Task: estimate the HSE06 result for orthorhombic AgGaSe2.
Answer: hole mass (harmonic mean over directions) 0.323 m_e

Q: What does HSE06 give for ordered HfTa0.5Nb1.5C3 [#164]?
A: The density of states within about 0.4 eV of the Fermi level is 0.254 states/eV per atom.

Task: estimate the PBEsol result for the neutral He_i defect in Ca2CoNiN2 [#47] (24-atom simulation cell) (remark: doubtful).
Answer: spin polarisation near the Fermi level 0.50 %, net spin moment of the cell 0.716 μB and largest spin moment on one atom 0.974 μB

Q: What does r²SCAN give for a (11-20)-oriented surface of HgBiAs [#156] (6.1 Å thin film)?
A: The calculated smallest direct gap is 0.812 eV.

Q: What does HSEsol give for a (100)-oriented film of CsBi2F7 (around 7 Å in thickness, indices relative to the ordered structure's axes, outermost F exchanged for Br)?
A: The electron affinity is 3.55 eV.

Q: What does r²SCAN give for the S_Br defect in CsTlBr2 [#166] (sublattice concentration 1/14)?
A: The substitution energy is 2.87 eV.

Task: estimate the r²SCAN result for a (1 0 1)-oriented surface of Hf4Ru5Sn [#123] (9.5 Å thin film).
Answer: mean distance to the nearest neighbour 2.640 Å, distance between the film's outermost nuclei 8.584 Å and shortest distance between two atoms 2.533 Å

Task: estimate the HSE06 result for a (11-20)-oriented surface of Sc4PtCu2Al [#166] (6.9 Å thin film).
Answer: calculated band gap 0.00 eV

Task: estimate the HISS result for Pb5CdS6 [C2/m].
Answer: calculated smallest direct gap 1.597 eV

Q: What does r2SCAN+D3(BJ) give for Ta substituting for In (6-fold site) in In3Se4 [R-3m] (8.33% Ta)?
A: The density of states within about 0.4 eV of the Fermi level is 0.335 states/eV per atom.

Task: estimate the PBEsol result for the Cr_Ge defect in FeGe2 [#140] (sublattice concentration 1/16).
Answer: density of states within about 0.4 eV of the Fermi level 0.600 states/eV per atom, spin polarisation near the Fermi level -12.08 % and largest spin moment on one atom 2.354 μB

Q: What does r²SCAN give for Mo5Ag [#10]?
A: The lattice constant a is 2.693 Å, the lattice constant b is 4.487 Å, the lattice constant c is 7.889 Å, the density is 10.24 g/cm³, the mean distance to the nearest neighbour is 2.682 Å and the β of the conventional cell is 91.45 °.

Task: estimate the r²SCAN result for the Lu_Sr defect in Sr2SnO4 [#138] (sublattice concentration 1/8).
Answer: lattice constant a 5.804 Å, lattice constant c 12.48 Å, mean distance from the doped site to its 7 nearest neighbours 2.480 Å and change in volume per atom 0.922 %

Q: What does LDA give for the Mn_Ag defect (next to 7 Ag and 3 Te) in RbAg3Te2 [#2] (sublattice concentration 1/18) (remark: doubtful: the moment doesn't fit the electron count, so bands are partly filled on this k-mesh)?
A: The net spin moment of the cell is 4.25 μB and the largest spin moment on one atom is 4.042 μB.

Task: estimate the vdW-DF2 result for a (0 1 0)-oriented surface of Pd5Se4 [#14] (9.2 Å thin film).
Answer: density of states within about 0.2 eV of the Fermi level 0.592 states/eV per atom

Task: estimate the HSE06 result for a (11-20)-oriented surface of Ti3MoC4 [#166] (6.1 Å thin film).
Answer: calculated band gap 0.00 eV